crystal & space group & system & functional & remark & result \\
\hline
clean Co(0001) & - & N atom (bonded to 2 N, and to Co of the surface) of intact adsorbed benzotriazole, adsorbate coverage of 1.19 per nm² & r²SCAN ΔSCF on r²SCAN+rVV10 geometries & its lab check passed, but had no case like this & core-level N 1s binding energy (from the Fermi level, calibrated to one measured line) 399.33 eV \\
OsAl & Pm$\bar{3}$m & copper dopant on an osmium site & r2SCAN & - & Bader charge of Cu -0.64 e; magnetic moment of Cu 0 μB; relaxation volume -0.5 Å³; shortest Cu-Al distance 2.63 Å; shortest Cu-Os distance 2.98 Å \\